Calculated properties

Ti$_{4}$GeN$_{2}$ (Cmcm) by r2SCAN meta-GGA => N(E$_{F}$) 0.46 per eV per atom
Ca2NiC4 (Ibam) by r2SCAN + spin-orbit coupling => spin splitting of the valence band 0.00 meV, k-linear spin-splitting coefficient of the valence band 0.00 eV Å, spin splitting Δ$_{CB}$ 0.00 meV, spin-splitting parameter α of the conduction band 0.00 eV Å
Tl$_{2}$SbBr$_{5}$ (C2) by r2SCAN+rVV10 => atomic volume 39.1 Å³ per atom
V$_{9}$S$_{8}$ (P1) by r2SCAN meta-GGA => modulus of elasticity in shear 48.2 GPa, Young's modulus of elasticity 116 GPa, Poisson coefficient 0.20, mass density 4.23 g/cm³, bulk modulus −V(∂P/∂V) 64.3 GPa, A^U 0.67
SrMg$_{3}$Ir$_{2}$ (P6/mmm) by r2SCAN meta-GGA => product of resistivity and electron mean free path along the least favourable axis 39.8 ×10⁻¹⁶ Ω m²
C$_{20}$H$_{22}$CuN$_{4}$O$_{8}$ (P-1) by HSE06 hybrid DFT => theoretical band gap 3.31 eV
Cs$_{2}$AmO$_{2}$F$_{4}$ (C2/m) by r2SCAN meta-GGA => total magnetic moment per atom 0.33 Bohr magnetons per atom
Nb$_{3}$Ni$_{3}$Rh$_{2}$ (Pmmm) by r2SCAN meta-GGA => volume-normalized absorption cross section of a small nanosphere in water (400–700 nm) 9.2 μm²/μm³, volume-normalized absorption cross section of a small nanosphere in water (700–1350 nm) 2.7 μm²/μm³